Simulation summary

With the Wannier-Mott model (on r2SCAN's masses and permittivity), we obtain for Mg2ZnAs2 (space group I-42d) an a_exc (Wannier-Mott) of 30.8 angstrom and a Wannier–Mott exciton Rydberg energy Ry* of 0.027 eV. Calculations on 2H-molybdenum disulfide with the Wannier-Mott model (on r2SCAN's masses and permittivity) yield an a_exc (Wannier-Mott) of 12.9 angstrom and a Wannier–Mott exciton Rydberg energy Ry* of 0.052 eV. With the Wannier-Mott model (on r2SCAN's masses and permittivity), we obtain for As2 Cu2 F2 Sr3 (space group R-3m) an a_exc (Wannier-Mott) of 32.2 angstrom and a Wannier–Mott exciton Rydberg energy Ry* of 0.031 eV. Calculations on Br1 Li10 N3 (space group P-6m2) with the Wannier-Mott model (on r2SCAN's masses and permittivity) yield an a_exc (Wannier-Mott) of 6.3 angstrom and a Wannier–Mott exciton Rydberg energy Ry* of 0.255 eV. With the Wannier-Mott model (on r2SCAN's masses and permittivity), we obtain for Ca1 Na1 Sb1 (space group Pnma) an a_exc (Wannier-Mott) of 21.8 angstrom and a Wannier–Mott exciton Rydberg energy Ry* of 0.039 eV. With the Wannier-Mott model (on r2SCAN's masses and permittivity), we obtain for Hg3O2Cl2 (space group P21/c) an a_exc (Wannier-Mott) of 13.2 angstrom and a Wannier–Mott exciton Rydberg energy Ry* of 0.095 eV. Calculations on spinel cadmium indium selenide with the Wannier-Mott model (on r2SCAN's masses and permittivity) yield an a_exc (Wannier-Mott) of 63.3 angstrom and a Wannier–Mott exciton Rydberg energy Ry* of 0.014 eV. Calculations on CuIn5Se8 (space group P-4) with the Wannier-Mott model (on r2SCAN's masses and permittivity) yield an a_exc (Wannier-Mott) of 66.1 angstrom and a Wannier–Mott exciton Rydberg energy Ry* of 0.012 eV. With the Wannier-Mott model (on r2SCAN's masses and permittivity), we obtain for Ba1 Cd1 S2 (space group Pnma) an a_exc (Wannier-Mott) of 11.4 angstrom and a Wannier–Mott exciton Rydberg energy Ry* of 0.112 eV. Calculations on C1 Ca2 Sb1 (space group I4/mmm) with the Wannier-Mott model (on r2SCAN's masses and permittivity) yield an a_exc (Wannier-Mott) of 8.6 angstrom and a Wannier–Mott exciton Rydberg energy Ry* of 0.087 eV. With the Wannier-Mott model (on r2SCAN's masses and permittivity), we obtain for Na2Cu2ZnTe3 (space group P63mc) an a_exc (Wannier-Mott) of 36.3 angstrom and a Wannier–Mott exciton Rydberg energy Ry* of 0.027 eV.